With r2SCAN+rVV10, we obtain for monoclinic MgTeO₄ in P2/c an aa component of the lattice thermal conductivity tensor at 300 K (BTE with r2SCAN force constants) of 12.74 W/m-K, a κph(300 K) parallel to b from the Peierls–Boltzmann equation at the r²SCAN level of 11.48 W/m-K, a c-axis lattice thermal conductivity at 300 K from the Boltzmann transport equation with r2SCAN of 17.42 W/m-K, a phonon mean free path at 50% cumulative lattice thermal conductivity at 300 K (BTE, r2SCAN) of 62.4 nm, an isotope-pure κph at T = 300 K, averaged over directions (BTE, r2SCAN) of 14.31 W/m-K and a 4ph scattering rate Γ_4ph normalised by the total rate for heat-carrying modes at 300 K (BTE with r2SCAN force constants) of 2.6 %.